DFT results

Formula, Symmetry, System, Method, Result
BaMgTl2Cl6, R-3, -, DFT (r2SCAN), lowest optical phonon at the zone centre (negative if imaginary) 38.28 cm⁻¹; mean electronic relative permittivity 3.118; long-wavelength refractive index (mean over directions) 1.766; birefringence (extraordinary less ordinary index) -0.042
Zr3MnO, #221, -, hybrid DFT (HSE06), net moment 0.64 μB per atom
B5P2As2Sb, #160, -, hybrid DFT (HSE06), theoretical band gap 0.96 eV
LaAuZn2Ge, Fmm2, -, AM05, density of states within about 0.4 eV of the Fermi level 0.387 states/eV per atom
ReRh2, #71, -, r2SCAN-L, volume 14.2 Å³ per atom
HfTiMoZn, #216, -, DFT (r2SCAN), volume 16.8 Å³ per atom
Ag2SiS3, #9, uniaxial strain ∥ [010]: -1%, MS0, volume 21.2 Å³ per atom
HfTiInN, #164, -, DFT-PBEsol, density of states within about 0.2 eV of the Fermi level 0.406 states/eV per atom; shear modulus (Hill average) 98.91 GPa; Young's modulus (Hill average) 243.9 GPa; elastic constant C11 288.6 GPa; elastic constant C12 87.11 GPa; elastic constant C13 87.28 GPa
AlBN2, P-4m2, at 4 GPa, DFT (r2SCAN), volume 7.9 Å³ per atom
AlB2N3, #115, at 4.5 gigapascals, hybrid DFT (HSE06), lattice constant a 2.686 Å; lattice constant c 11.79 Å; density 3.537 g/cm³; mean distance to the nearest neighbour 1.649 Å; shortest distance from N to its first shell of neighbours 1.597 Å; longest distance from N to its first shell of neighbours 1.801 Å
reidite (ZrSiO4), #88, +1.6% (001) biaxial strain, rigid-ion Morse (force field), lowest optical phonon at the zone centre (negative if imaginary) 234.4 cm⁻¹
TiVN2, #12, -, DFT (r2SCAN), volume 9.0 Å³ per atom